r²SCAN predicts that Ca2IrSi3 (Fmmm) has a N(EF) including spin-orbit coupling of 0.46 per eV per atom and a SOC-corrected cohesive energy of 4.75 eV atom⁻¹.
r²SCAN predicts that FeNi2Pt6 (P4_2/mnm) has a N(EF) including spin-orbit coupling of 0.63 per eV per atom and a SOC-corrected cohesive energy of 5.15 eV atom⁻¹.
r²SCAN gives Nb6AuIn (Pm-3) a N(EF) including spin-orbit coupling of 1.48 per eV per atom.
r²SCAN predicts that Hf3Zn3C (Fd-3m) has a N(EF) including spin-orbit coupling of 0.59 per eV per atom and a SOC-corrected cohesive energy of 4.84 eV atom⁻¹.
r²SCAN gives WMn3B4 (Pm) a N(EF) including spin-orbit coupling of 0.24 per eV per atom and a SOC-corrected cohesive energy of 5.69 eV atom⁻¹.
r²SCAN predicts that VRhPt2 (Amm2) has a N(EF) including spin-orbit coupling of 0.81 per eV per atom and a SOC-corrected cohesive energy of 5.52 eV atom⁻¹.
r²SCAN predicts that Sc4MgIr2Cu (R-3m) has a N(EF) including spin-orbit coupling of 0.64 per eV per atom and a SOC-corrected cohesive energy of 4.97 eV atom⁻¹.
r²SCAN gives ordered Hf0.25Ti0.75N (Pm-3m) a N(EF) including spin-orbit coupling of 0.41 per eV per atom and a SOC-corrected cohesive energy of 6.79 eV atom⁻¹.
r²SCAN predicts that AuIn5 (C2/m) has a N(EF) including spin-orbit coupling of 0.43 per eV per atom.
r²SCAN gives LaMg4Pt2 (P4_2/mnm) a N(EF) including spin-orbit coupling of 0.49 per eV per atom and a SOC-corrected cohesive energy of 3.73 eV atom⁻¹.
r²SCAN predicts that La2Pt4SnSi3 (P-4m2) has a N(EF) including spin-orbit coupling of 0.53 per eV per atom.
r²SCAN predicts that AgAu2Sn3 (Pnma) has a N(EF) including spin-orbit coupling of 0.34 per eV per atom.